orthorhombic La-Co-Bi compound La₃CoBi [Cmmm] | r2SCAN+rVV10 | average Bader volume per La atom 26.2 Å^3 | average Bader volume per Co atom 21.2 Å^3 | average Bader volume per Bi atom 45.5 Å^3
cubic WTeS [F4̄3m] | r2SCAN | average Bader volume per W atom 14.3 Å^3 | average Bader volume per Te atom 31.0 Å^3 | average Bader volume per S atom 22.7 Å^3
triclinic N₂H₆B₂F₈ [P1̄] | r2SCAN+rVV10 | average Bader volume per B atom 1.0 Å^3 | average Bader volume per N atom 10.3 Å^3 | average Bader volume per H atom 2.0 Å^3 | average Bader volume per F atom 14.5 Å^3
yavapaiite-type BaSnP₂O₈ | r2SCAN | average Bader volume per Ba atom 25.3 Å^3 | average Bader volume per Sn atom 9.4 Å^3 | average Bader volume per P atom 2.8 Å^3 | average Bader volume per O atom 15.9 Å^3
orthorhombic europium(II) chloride (EuCl₂) [Pnma] | r2SCAN+rVV10 | average Bader volume per Eu atom 19.7 Å^3 | average Bader volume per Cl atom 26.9 Å^3
RbThReN4 [P21/m] | r2SCAN | average Bader volume per Rb atom 28.9 Å^3 | average Bader volume per Th atom 19.9 Å^3 | average Bader volume per Re atom 12.9 Å^3 | average Bader volume per N atom 18.9 Å^3
monoclinic CuCoCl₃ (copper cobalt chloride) [C2/m] | r2SCAN+U+rVV10 | average Bader volume per Cu atom 14.6 Å^3 | average Bader volume per Co atom 12.8 Å^3 | average Bader volume per Cl atom 28.0 Å^3
tetragonal Fe-Ni-Pt compound Fe₄Ni₅Pt₄ [I4/m] | r2SCAN | average Bader volume per Fe atom 9.9 Å^3 | average Bader volume per Ni atom 11.3 Å^3 | average Bader volume per Pt atom 17.2 Å^3